ordered W0.25Mo0.75S2 (Imm2) ((010) in-plane biaxial strain of -0.75%) was studied in GFN1-xTB (tight binding) (remark: doubtful: it relaxed to a cell whose proportions differ from the given one's by over 8%), where its elastic strain energy equals 1.248 meV per atom and its direction-averaged in-plane stress σip (positive for tension) equals -1.538 GPa. Within PBE, germanium (P4_32_12) (under uniaxial strain of +1.5% in the [110] direction, other dimensions fixed) is found to have an elastic strain energy of 1.684 meV per atom and an axial stress under uniaxial loading (tensile positive) of 1.656 GPa. Within PET-OMat-S (machine-learned potential), a sheet of Sb4Se3Te3 (+2.25% uniaxial strain along a shortest lattice vector) is found to have an elastic strain energy of 2.505 meV per atom and a uniaxial stress (tension positive) of 1.101 N/m. ordered Si0.1Ge0.9 (Imm2) ((100) in-plane biaxial strain of -0.5%) was studied in GFN1-xTB (tight binding), where its elastic strain energy equals 0.490 meV per atom and its direction-averaged in-plane stress σip (positive for tension) equals -0.652 GPa.